Calculated properties

According to r²SCAN+rVV10, C18H20Cl6N2Si2 (P-1, #2) has an average partial charge on nitrogen by Bader partitioning of -1.66 e, an average partial charge on hydrogen by Bader partitioning of 0.04 e, an average partial charge on silicon by Bader partitioning of 3.06 e, an average partial charge on carbon by Bader partitioning of 0.06 e and an average partial charge on chlorine by Bader partitioning of -0.77 e. At the r²SCAN level, Sc2FeGeC (P4/mmm) shows a bare intraband plasma frequency ħω_p of 2.85 eV, a ħω of the lowest plasmon of 15.92 eV, an αs (opaque sample) of 49 %, a T_lum (film thickness 10 nm) of 30 % and a mean ε2 over 800–2500 nm (interband only, no Drude term) of 29.